{"compound": "Pt2MnTa(100) surface", "space_group": "I4/mmm", "system": "film thickness 3.9 Å", "method": "PBEsol+SOC", "magnetic moment per atom [μB per atom]": 1.03}
{"compound": "AlBNP(11-20) surface", "space_group": "P3m1", "system": "film thickness 6.3 Å", "method": "PBEsol", "γ_surf [J/m²]": 1.43}